First-principles data

Calculations on the hydrogen interstitial (H_i) in the vicinity of the interface between HfO₂/SiO₂ and Si₀.₇₅Ge₀.₂₅(001) coherently strained to silicon (0.4 Å into the Si0.75Ge0.25 from interface 4, the lower (001) face of Si0.75Ge0.25 against SiO2, bonded to 2 Si at charge +1, bonded to 1 Si at charge -1) with HSE06 (remark: one site in one model; shallow levels aren't counted) yield a stable charge state q at EF = EV (Si₀.₇₅Ge₀.₂₅) of 1 e and a lowest-energy charge state with the Fermi level at the Si₀.₇₅Ge₀.₂₅ CBM of -1 e. Calculations on gaseous WPhF5 (name: pentafluoro(phenyl)tungsten) with ωB97X-D3(BJ) yield a ZPE of 2.815 eV. With scalar-relativistic r2SCAN, we obtain for an isolated pair of neutral K and Ru atoms (lowest electronic state found) a relative energy E_rel of the second-lowest vs. the lowest electronic configuration found at 1.4 Å of 0.30 eV, a relative energy E_rel of the second-lowest vs. the lowest electronic configuration found at 1.5 Å of 0.67 eV, a relative energy E_rel of the second-lowest vs. the lowest electronic configuration found at 1.6 Å of 0.88 eV, a relative energy E_rel of the second-lowest vs. the lowest electronic configuration found at 1.8 Å of 1 eV, a relative energy E_rel of the second-lowest vs. the lowest electronic configuration found at 2 Å of 0.20 eV and a relative energy E_rel of the second-lowest vs. the lowest electronic configuration found at 2.2 Å of 0.11 eV. Calculations on H₃PO₄-mediated Si–N bond breaking with H₃O⁺ participation in the SiF₃-NHSiH₃ cluster model of SiN_x in aqueous media (3 further explicit waters, etchant at 1 mol/L, its parts already together, an alternative to the lowest path found, associative path) with PBE0-D3(BJ)/SMD//B3LYP-D4 (remark: this method missed its lab check; ωB97M-V's Si-N barriers are far below those from measured etch rates) yield a Gibbs free energy barrier at 25 °C (largest rise from the reactants or any preceding minimum) of 55.1 kJ/mol. Calculations on t-ZrO₂:Al (P42/nmc) with 6.25% Al on the cation sublattice and 1.56% charge-compensating V_O on the O sublattice (clamped to the polar phase's (001) plane at 0% biaxial strain, in its own lowest orientation, one quasi-random Zr30Al2O63 cell) with r2SCAN+rVV10 yield a V per cation of 33.55 Å3 and a σ∥ (mean in-plane stress, tensile positive) of 0.6 GPa. With r2SCAN+rVV10, we obtain for one Ca atom on free-standing pristine monolayer 1T-HfS2 (at the transition state for passing through) an atom–sheet distance, measured from the sheet's mid-plane of 0.00 angstrom, an electrons lost by Ca according to Bader charge analysis of 1.33 e, a nearest-neighbor Ca–S distance of 2.70 angstrom, a nearest-neighbor Ca–Hf distance of 2.79 angstrom and an energy required to deform the sheet of 4.86 eV. With HSE06 ΔSCF on r2SCAN geometries, we obtain for a nearest-neighbor Bi_Si–N_Si pair in diamond cubic Si in Fd3̄m (charge 0, atom: Bi with 3 Si at 2.63 Å and 1 N at 2.97 Å, part of the defect) (remark: such values missed their lab check, which had only other elements; one k-point can split like atoms by about 0.3 eV; the frozen core may make Bi's shifts too large) a Bi 4f BE shift referenced to the bismuth-on-silicon defect with charge +1 of -1.02 eV. With rev-vdW-DF2//r2SCAN+rVV10, we obtain for the reaction HF(g) → HF(surface, split or whole) on restructured surface of fluorine-containing amorphous SiO₂ following uptake of 1.4 HF per nm² (1.45 nm² cell) (remark: not checked against measurements; a rebuilt layer, which a real surface needn't reach; one patch of a glass that a learned potential made) a mean energy of reaction for building up this coverage from zero of -0.84 eV and an average reaction energy from 0.7 per nm² to this coverage of -0.72 eV. With RPBE//rev-vdW-DF2, we obtain for the dissociation step *CH₂NH₂ → *CH₂ + *NH₂ on the (321) facet of Mo an intrinsic activation energy of the surface step, from the adsorbed reactant of 0.70 eV. Calculations on Zn hopping between interstitial positions in cubic TaC in Fm3̄m with optB86b-vdW on r2SCAN geometries (remark: not checked against measurements) yield a 3D migration barrier of 2.19 eV and a highest saddle-point energy along the Zn diffusion path relative to bulk Zn of 10.33 eV. Calculations on a surface O atom (bonded to H and Hf, and to Sn of the adsorbate; donating an H bond to O; 1.7 Å below the adsorbate-free surface's top heavy atom; one of 2 alike) beside reacted Sn(NMe2)4 (turned into C8H25N4Sn (with H from the slab, on Hf and O)) on amorphous HfO2 with 6.7 OH per nm² (coverage 0.84 per nm²) with PBEsol ΔSCF on r2SCAN+rVV10 geometries (remark: its lab check passed, but had no case like this; one small patch, and a learned potential made the glass; other products may be lower) yield an O 1s core ionization energy (relative to the vacuum level of the surface with no adsorbate, calibrated using one experimental peak) of 536.13 eV and an O 1s CLS relative to the substrate component of 1.62 eV. With rev-vdW-DF2 with HSE06 band edges, we obtain for Sr on Zr's site in ZrO2 in P42/nmc (with the pure elements as reservoirs) (remark: not checked against measurements) a formation energy with the Fermi level at midgap of 3.62 eV and a stable charge state q at midgap EF of -2 e. With detailed balance with unit sticking on rev-vdW-DF2, we obtain for the cyclo-CH(CH₂CH₃)CH₂CH₂CH₂CH₂ adsorption structure on Ru(101̄1) (remark: this method missed its lab check on binding energies) a log10 of the desorption rate constant in s⁻¹ at 200 °C of 6.9, a log10 of the desorption rate constant in s⁻¹ at 300 °C of 8.6 and a log10 of the desorption rate constant in s⁻¹ at 400 °C of 9.7. With HSE06 on r2SCAN+rVV10 geometries, we obtain for zinc and tantalum co-doped AlN, rocksalt phase, at 8.33% and 4.17% of the cation sites, respectively (stress-free, one quasi-random Al42Zn4Ta2N48 cell) (remark: this method missed its lab check) a calculated band-gap energy (counting any defect levels) of 2.74 eV. Calculations on the (112̄7) symmetric tilt boundary about the [11̄00] axis in hexagonal close-packed Hf with r2SCAN (remark: not checked against measurements) yield an ideal work of cleavage of the bulk crystal on the GB planes of 4.30 J m-2. With ωB97X-D3(BJ), we obtain for gaseous NiCl2(NHMe2) (name: dichloro(dimethylamine)nickel) a Ni–Cl interatomic distance (central atom to ligand) of 2.140 angstrom, a Ni–N distance of 2.030 angstrom, a Cl–Ni–Cl valence angle of 159 °, a Cl-Ni-N bond angle (min.) of 99 ° and a widest angle at nickel between Ni–Cl and Ni–N bonds of 103 °.